First-principles data

Calculations on Ti(CH$_3$)Cl$_3$ + Si$_2$H$_6$ → Ti(SiH$_3$)Cl$_3$ + SiH$_3$CH$_3$ (silylation, gas phase) with ωB97M-V//ωB97X-D3(BJ) yield an Eckart-barrier tunneling enhancement factor at the highest saddle point at 100 °C of 1.1, an Eckart-barrier tunneling enhancement factor at the highest saddle point at 200 °C of 1.1, an Eckart-barrier tunneling enhancement factor at the highest saddle point at 300 °C of 1 and an Eckart-barrier tunneling enhancement factor at the highest saddle point at 400 °C of 1.